DFT results

compound & space group & case & theory & remark & result \\
\hline
MgO$_{6}$S$_{2}$ & R3, No. 146 & - & rVV10 & - & elastic constant C33 32.28 GPa; elastic constant C44 3.16 GPa; Poisson's ratio (Hill average) 0.232 \\
WRuAl2 & I4/mmm & on the lattice of WRuNi2 & HSE06 hybrid DFT & - & calculated band gap 0.0 eV \\
MgNi$_{2}$Zr & Amm2, No. 38 & - & DFT (PBEsol) & - & formation energy -0.3 eV/atom \\
Cd$_{2}$MgO$_{3}$ & Immm, No. 71 & using the MgZn$_{2}$O$_{3}$ cell parameters & r2SCAN meta-GGA & - & calculated band gap 1.5 eV \\
AuBaIn & P-6m2, No. 187 & - & SG4 & - & volume 30 Å³/atom \\
GeHf & Cmcm, No. 63 & - & DFT (PBEsol) & without LO-TO splitting & highest zone-center phonon frequency 242 cm-1 \\
β-O$_{3}$Te & - & [0001] axis strained uniaxially by +1.5% & DFT (PBEsol) & without LO-TO splitting & highest zone-center phonon frequency 789 cm-1 \\
InGaAlAs3 & Cc & - & r2SCAN meta-GGA & - & density 4.921 g/cm³; mean distance to the nearest neighbour 2.481 Å; lattice constant a 7.116 Å; lattice constant b 12.34 Å; lattice constant c 7.112 Å; β of the conventional cell 109.4 ° \\